vdW-DF-cx run on Be6MnFeCo2Zn6 (I-42m) finished: density of states within about 0.4 eV of the Fermi level = 0.480 states/eV per atom, spin polarisation near the Fermi level = 0.46 %, largest spin moment on one atom = 1.898 μB
DFT (PBEsol) run on ZrMoP₂ (zirconium molybdenum phosphide) (No. 187), (112̄0) surface plane, 9.9 Å thin film finished: work function = 4.01 eV